{"formula": "amorphous mixed oxide of indium, gallium and zinc in the atomic proportions 1:2:1", "case": "Ga atom (bonded to 5 O; to 4 O without the defect; 2.34 Å from the defect) at interstitial H (charge -1; as a hydroxyl; nearest metals Ga at 2.3 Å, Ga at 2.4 Å, In at 2.5 Å, Ga at 2.6 Å and In at 2.9 Å)", "xc": "HSE06 on r²SCAN geometries", "remark": "such values missed their lab check; a learned potential made the glass; metals trap two of the electrons, and in HSE06 such forms are almost never as stable as charge +1; includes a lasting rearrangement of the glass", "quadrupole coupling C_Q of ⁷¹Ga [MHz]": -24.8}
{"formula": "amorphous gallium-zinc oxide (1:1 Ga:Zn)", "case": "Ga atom (bonded to 6 O; to 5 O without the defect; 2.49 Å from the defect) at interstitial H (charge -1; as a hydroxyl; nearest metals Zn at 2.2 Å, Zn at 2.3 Å, Ga at 2.4 Å, Ga at 2.5 Å and Zn at 2.6 Å)", "xc": "HSE06 on r²SCAN geometries", "remark": "such values missed their lab check; a learned potential made the glass; metals trap two of the electrons; includes a lasting rearrangement of the glass", "quadrupole coupling C_Q of ⁷¹Ga [MHz]": -18.3}
{"formula": "amorphous mixed oxide of indium, gallium and zinc in the atomic proportions 1:4:1", "case": "Ga atom (bonded to 4 O; 3.96 Å from the defect) at interstitial H (charge -1; as a hydroxyl; nearest metals Ga at 2.5 Å, Ga at 2.6 Å, In at 2.8 Å, Ga at 2.8 Å and Ga at 3.6 Å)", "xc": "LAK on r²SCAN geometries", "remark": "such values missed their lab check; a learned potential made the glass; metals trap two of the electrons, and in HSE06 such forms are almost never as stable as charge +1", "quadrupole coupling C_Q of ⁷¹Ga [MHz]": -16.3}
{"formula": "amorphous Ga2O3", "case": "Ga atom (bonded to 4 O at 1.76 to 1.91 Å), defect-free, quenched sample 5", "xc": "HSE06 on r²SCAN geometries", "remark": "such values missed their lab check; a learned potential made the glass", "quadrupole coupling C_Q of ⁷¹Ga [MHz]": -25.8}